Calculated properties

[r2SCAN] La3Mg4Rh4 [Immm]: 450 nm reflectance = 56 %, 550 nm reflectance = 59 %, 633 nm reflectance = 61 %, 650 nm reflectance = 60 %